Calculations on Hf3N4 in I-43d with vdW-DF-cx (remark: doubtful: it includes the strain energy of another functional's geometry) yield a formation energy per atom of -1.8 eV/atom.

Calculations on PbSi3Ge4 in Amm2 with LAK yield an atomic volume of 25 Å³/atom.